DFT results

When monoclinic Se8 Zn1 [C2] is calculated with r2SCAN+rVV10, the heat of formation is -0.08 eV per atom.

When Li3NbO4 [Pmn21] is calculated with r2SCAN+rVV10, the volumetric mass density is 3.36 g cm⁻³, the energy relative to competing phases is 38 meV per atom and the atomization energy per atom is 5.50 eV per atom.

We ran a learned potential, harmonic, on a structure that the potential relaxed and DFT didn't on Ca2BeGe2O7 [P-421m] and found that its lowest Γ-point optical phonon frequency from a machine-learned potential (negative if imaginary) is 78 1/cm, its highest Γ-point phonon frequency without LO-TO splitting (machine-learning potential) is 911 1/cm, its minimum phonon frequency over cell-doubling q-points with a machine-learned interatomic potential (negative values denote imaginary frequencies) is 35 1/cm, its most negative phonon frequency (MLIP, 0 if no imaginary modes) is -18 1/cm and its maximum phonon frequency (machine-learning potential) is 920 1/cm.

We ran r²SCAN on cubic As1 Fe1 Ta1 [F-43m] and found that its frequency shift per unit pressure of the highest Gamma-point phonon is 2.46 cm⁻¹ per GPa, its −∂ln ω/∂ln V of the highest-frequency phonon at Γ is 1.79, its pressure derivative of the highest Raman-active phonon frequency is 2.46 cm⁻¹ per GPa, its lowest mode Grüneisen parameter among Γ-point phonons above 50 cm⁻¹ is 1.79, its bulk modulus under hydrostatic pressure is 213 GPa and its highest Γ-point phonon frequency without LO–TO splitting is 292 1/cm.